{"formula": "clean Si(001)-(2×1)", "case": "neutral C atom on Si's site, 2.36 nm² cell", "xc": "RPBE//r2SCAN+rVV10", "remark": "r2SCAN+rVV10 missed its lab check", "energy change on moving the atom from the ninth to the sixth layer [eV]": -0.05}